| formula | space group | case | method | remark | adsorption energy per N atom (against ½ N2, negative if bound, without zero-point energy) [eV] |
|---|---|---|---|---|---|
| Cu | Fm-3m | free-standing 1.86 nm thick (111) film, 9 atomic layers, with 9 N atoms/nm² adsorbed in an ordered layer on the top face | PBEsol on rescaled r2SCAN geometries | not checked against measurements | 1.76 |
| NiSi | No. 62 | isolated 1.84 nm thick (010) slab, 11 atomic planes, ordered array of 3.5 N adatoms per nm² on the upper surface | RPBE on rescaled r2SCAN geometries | not checked against measurements | -0.61 |
| Ta | Im-3m | free-standing 1.17 nm thick (110) film, 5 atomic layers, with 6.5 N atoms/nm² adsorbed in an ordered layer on the top face | RPBE on rescaled r2SCAN geometries | not checked against measurements | -1.84 |
| TiSi2 | No. 70 | isolated 1.07 nm thick (001) slab, 5-atomic-layer slab with an ordered overlayer of 5.1 N atoms per nm² adsorbed on its upper surface, axes chosen so that a < b < c | RPBE on rescaled r2SCAN geometries | not checked against measurements | -1.04 |
| MoP | No. 187 | isolated 1.75 nm thick (0001) slab, thickness 11 atomic layers, two Mo-terminated surfaces, plus an ordered top-side N adlayer, areal density 5.5 at./nm² | r²SCAN | not checked against measurements | -1.96 |
| MoSi2 | No. 139 | isolated 0.68 nm thick (110) slab, 3 atomic planes, ordered array of 5.6 N adatoms per nm² on the upper surface | PBEsol on rescaled r2SCAN geometries | not checked against measurements | -0.70 |
| TaN | No. 187 | isolated 0.72 nm thick (0001) slab, thickness 5 atomic layers, two Ta-terminated surfaces, plus an ordered top-side N adlayer, areal density 6.7 at./nm² | PBEsol on rescaled r2SCAN geometries | not checked against measurements | -2.52 |
| Al | No. 225 | isolated 1.15 nm thick (111) slab, 5 atomic planes, ordered array of 7.3 N adatoms per nm² on the upper surface | r²SCAN | not checked against measurements | -1.47 |
| Ir | Fm-3m | free-standing 0.68 nm thick (110) film, 5 atomic layers, with 9.5 N atoms/nm² adsorbed in an ordered layer on the top face | r²SCAN | not checked against measurements; the adsorbed layer is unstable against desorbing as molecules; for the clean film: magnetic here, unlike the bulk, perhaps spuriously | 0.62 |